Simulation summary

transition-state theory on r2SCAN+rVV10 run on OH-terminated amorphous SiO2 (4.1 OH nm⁻²), MoO2Cl2 adsorbed on a full inhibitor layer of dichlorodimethylsilane (bound by SiMe2Cl2 + H* → SiC2H6Cl* + HCl; 2.8 per nm²), 1.45 nm² supercell, gas pressure 10 Pa (remark: not checked against measurements; one patch of a glass that a learned potential made; the slab has a lower form; with estimated vibrations) finished: log10 of the equilibrium site occupancy (fraction of sites) by the intact molecule at 400 °C, neglecting reactions = -10.0
transition-state theory on rev-vdW-DF2//r2SCAN+rVV10 run on OH/NH-covered β-Si3N4(0001), with 6.0 OH nm⁻² and 6.0 NH nm⁻², tetrakis(dimethylamido)molybdenum adsorbed, 1.50 nm² supercell, gas pressure 10 Pa (remark: not checked against measurements; the slab has a lower form) finished: log10 of the equilibrium site occupancy (fraction of sites) by the intact molecule at 250 °C, neglecting reactions = -6.7